Calculated properties

[HSE06] cubic diamond (carbon), Be at a substitutional site (Be_C), charge +1, spin 3/2, about Td symmetry, nucleus: C with 4 C at 1.51 to 1.55 Å, 2.53 Å from the atom with the most spin, mean of 12 alike: ¹³C Fermi contact term a = -2.04 MHz, ¹³C anisotropic hyperfine parameter b (A∥ = a + 2b) = 1.30 MHz, spin-up minus spin-down electron count in the atom's Voronoi cell = 0.025 electrons, PAW-sphere p spin population of the atom = 0.017 electrons